Within r2SCAN meta-GGA, RhSn4 [No. 152] (under an applied pressure of 0.5 GPa) is found to have a change in volume of -0.612 %.

ZrI2 [No. 164] was studied in PET-MAD-S 1.6 (machine-learned potential) (remark: doubtful: it includes the strain energy of another functional's geometry), where its formation energy equals -1.05 eV per atom. Experiment gives ZrI2 (phase not stated) a formation enthalpy of -259 kJ/mol (298 K).